gaseous AsHCl2, name: dichloroarsine by binary-encounter-Bethe (BEB) theory on G0W0 levels//ωB97X-D3(BJ) (remark: this method missed its lab check) → peak total electron-impact ionization cross section 11.2 Å²
gaseous SnF2, name: tin difluoride by binary-encounter-Bethe (BEB) theory on G0W0 levels//ωB97X-D3(BJ) (remark: this method missed its lab check) → peak total electron-impact ionization cross section 5.94 Å²
gaseous InH2, name: indium dihydride by binary-encounter-Bethe (BEB) theory on G0W0 levels//ωB97X-D3(BJ) (remark: this method missed its lab check) → peak total electron-impact ionization cross section 5.73 Å²
gaseous CBrI3, name: bromotriiodomethane by binary-encounter-Bethe (BEB) theory on Hartree-Fock orbitals with an ωB97M-V threshold (remark: this method missed its lab check) → peak total electron-impact ionization cross section 20.8 Å²
gaseous NbMe5, name: pentamethylniobium by binary-encounter-Bethe (BEB) theory on G0W0 levels//ωB97X-D3(BJ) (remark: not checked against measurements) → peak total electron-impact ionization cross section 23.3 Å², electron energy at the peak of the ionization cross section 68 eV
gaseous NiPr, name: isopropylnitrene by binary-encounter-Bethe (BEB) theory on G0W0 levels//ωB97X-D3(BJ) (remark: this method missed its lab check) → peak total electron-impact ionization cross section 10.2 Å²
gaseous TeHMe, name: hydrido(methyl)tellurium by binary-encounter-Bethe (BEB) theory on Hartree-Fock orbitals with an ωB97M-V threshold (remark: this method missed its lab check) → peak total electron-impact ionization cross section 8.84 Å²
gaseous CF2I, name: difluoroiodomethyl radical by binary-encounter-Bethe (BEB) theory on Hartree-Fock orbitals with an ωB97M-V threshold (remark: this method missed its lab check) → peak total electron-impact ionization cross section 7.92 Å²
gaseous SeEt2, name: diethylselenium by binary-encounter-Bethe (BEB) theory on Hartree-Fock orbitals with an ωB97M-V threshold (remark: this method missed its lab check) → peak total electron-impact ionization cross section 15.5 Å²
gaseous CoCp(C2Me2), name: (2-butyne)(cyclopentadienyl)cobalt by binary-encounter-Bethe (BEB) theory on Hartree-Fock orbitals with an ωB97M-V threshold (remark: not checked against measurements; its ionization threshold is unsure; a ground state's spin is unsure) → peak total electron-impact ionization cross section 23.1 Å², electron energy at the peak of the ionization cross section 77 eV
gaseous Zr(tBu)(OMe)3, name: (tert-butyl)trimethoxozirconium by binary-encounter-Bethe (BEB) theory on Hartree-Fock orbitals with an ωB97M-V threshold (remark: not checked against measurements) → peak total electron-impact ionization cross section 27.9 Å², electron energy at the peak of the ionization cross section 80 eV
gaseous SeH(NH2), name: amidohydridoselenium by binary-encounter-Bethe (BEB) theory on G0W0 levels//ωB97X-D3(BJ) (remark: this method missed its lab check) → peak total electron-impact ionization cross section 7.66 Å²